{"compound": "4H-SiC (P63mc) doped with titanium to 1.3×10²¹ cm⁻³ (2.78% of the carbon sites)", "system": "periodic array of neutral dopants, site beside 4 Si (quasi-cubic), at the undoped r2SCAN lattice, site symmetry m", "method": "DFT-r2SCAN", "remark": "not checked against measurements", "mean Ti nearest-neighbour bond length [Å]": 2.333, "smallest first-neighbour distance around titanium [Å]": 2.231, "longest bond length around Ti [Å]": 2.669, "displacement of the Ti atom from its ideal lattice site [Å]": 1.06, "mean NN distance d_NN of the replaced atom (undoped host) [Å]": 1.887, "⟨Δa/a⟩ expected on full cell relaxation [%]": 0.615}